Computed values

Crystal  Space group  Functional  Polarization switching barrier [meV atom⁻¹]
RbNaFe2O4  P21  r²SCAN, an upper bound  34.8